tetragonal Cu2MgSnSe4 in P-42m, No. 111 / r2SCAN meta-GGA / centre of gravity of the occupied Se 4p states with respect to the Fermi energy: -3.51 eV
orthorhombic SrMgTe2 in Pnma, No. 62 / r²SCAN+rVV10 / average Bader charge of Sr: 1.48 e / average Bader charge of Mg: 1.61 e / average Bader charge of Te: -1.55 e
CaAu2ZnAl in I-4m2 / r2SCAN meta-GGA / reflectivity at 450 nm: 67 % / reflectivity at 550 nm: 75 % / reflectivity at 633 nm: 78 % / reflectivity at 650 nm: 79 %
YGeTe4 in Cmc21 / r²SCAN+rVV10 / mean Y Bader volume: 15.9 Å³ / mean Ge Bader volume: 22.0 Å³ / mean Te Bader volume: 38.2 Å³
monoclinic Ge4SiS6 in Cc, No. 9 / r²SCAN+rVV10 / stiffness coefficient c11: 25.2 GPa / stiffness coefficient c12: 8.4 GPa / stiffness coefficient c13: 11.1 GPa / stiffness coefficient c22: 48.1 GPa / stiffness coefficient c23: 17.0 GPa / stiffness coefficient c33: 37.9 GPa
rhombohedral Mg2TeSe in R3m, No. 160 / r²SCAN+rVV10 / rigidity modulus: 15.0 GPa / Young modulus: 40.3 GPa / Poisson's ratio ν: 0.35 / mass per unit volume: 3.58 g/cm³ / bulk modulus: 43.5 GPa / Ranganathan–Ostoja-Starzewski anisotropy index: 1.2
monoclinic Cs2SnSe3 in C2/m, No. 12 / HSE06 hybrid DFT / calculated bandgap: 2.80 eV
monoclinic Tl2AuF8 in C2/m, No. 12 / HSE06 hybrid DFT / calculated direct gap Eg^dir: 1.36 eV
tetragonal Ni9CuGa2 in P4/mmm, No. 123 / r2SCAN meta-GGA / imaginary dielectric function ε2 (interband only) at 0.5 eV: 76 / imaginary dielectric function ε2 (interband only) at 0.75 eV: 85 / imaginary dielectric function ε2 (interband only) at 1 eV: 64 / imaginary dielectric function ε2 (interband only) at 1.25 eV: 38 / imaginary dielectric function ε2 (interband only) at 1.5 eV: 28 / imaginary dielectric function ε2 (interband only) at 2 eV: 20
HfTi2AuC in P4/mmm / r2SCAN meta-GGA / rigidity modulus: 118 GPa / Young modulus: 291 GPa / Poisson's ratio ν: 0.23 / mass per unit volume: 10.4 g/cm³ / bulk modulus: 180 GPa / Ranganathan–Ostoja-Starzewski anisotropy index: 0.20
monoclinic Tl2Pb3UTe6 in C2/m, No. 12 / r²SCAN+rVV10 / calculated direct gap Eg^dir: 0.62 eV / calculated electronic band gap Eg with SOC included: 0.53 eV
trigonal Cs2Y2Te3Se in P3m1, No. 156 / r²SCAN+rVV10 / formation energy from the elements: -1.76 eV/atom
Fe3Ni3Pd2 in Pmmm / r2SCAN meta-GGA / maximum ρλ over the transport axes: 11.8 ×10⁻¹⁶ Ω m² / degree of spin polarization of the current: 70 %
tetragonal K2MgCdSb2 in P-4m2, No. 115 / r²SCAN+rVV10 / splitting of the top two valence bands: 0.00 eV
orthorhombic YCu6Al6 in Immm, No. 71 / r2SCAN meta-GGA / bare intraband plasma frequency ħω_p: 5.46 eV / minimum unscreened plasma energy over polarizations: 4.91 eV / position of the lowest plasmon resonance: 15.81 eV / plasmonic figure of merit −ε′/ε″ at 633 nm: 0.00 / solar absorptance of an opaque sample: 37 % / VLT (10 nm film): 21 %
BaCoCr2O8 in C2/m / r²SCAN+U / average Bader charge of Ba: 1.70 e / average Bader charge of Co: 1.56 e / average Bader charge of Cr: 2.20 e / average Bader charge of O: -0.96 e
tetragonal CsRuIrAs2 in I-4m2, No. 119 / r2SCAN meta-GGA / D(EF) with spin-orbit interaction: 0.24 per eV per atom
rhombohedral Ba2SrCo2O6 in R-3m, No. 166 / r²SCAN+U / total magnetic moment per atom: 0.00 μB per atom
tetragonal ScMg2Ga3 in P4/mmm, No. 123 / r2SCAN meta-GGA / λ_dip (reflectance): 470 nm / R at the reflectance dip: 64 %
monoclinic Sc6PtGe2Se3 in C2/m, No. 12 / r2SCAN meta-GGA / dNN(Sc–Ge): 2.70 Å / dNN(Sc–Pt): 2.70 Å / dNN(Sc–Se): 2.77 Å
orthorhombic Ti2TaRh5 in Pbam, No. 55 / r2SCAN meta-GGA / L* value: 79 / CIELAB a* (+ red, − green): 1 / CIELAB b* (+ yellow, − blue): -1 / C*: 2
rhombohedral Ca2Ag12Ga5 in R-3m, No. 166 / r2SCAN meta-GGA / formation energy from the elements: -0.14 eV/atom
tetragonal MnAg2Au in I-4m2, No. 119 / r2SCAN meta-GGA / abs(m_spin) on Mn (SOC): 4.34 Bohr magnetons
Cs4Ge(P2S6)2 in C2/c / r²SCAN+rVV10 / effective hole mass 2° away from the [10−1] direction: 8.9 m_e / b-axis hole mass mh,b: 23 m_e / effective mass of holes at 27° to the bc-plane normal: 24 m_e